First-principles data

Bi7CoSb24Se48 (P1) by r2SCAN+rVV10 (remark: the magnetic order is undecided) => magnetization M 0.04 μB per atom
BaGe$_{2}$P$_{2}$ (P4$_{2}$mc, #105) by r²SCAN => K$_{0}$ 54 GPa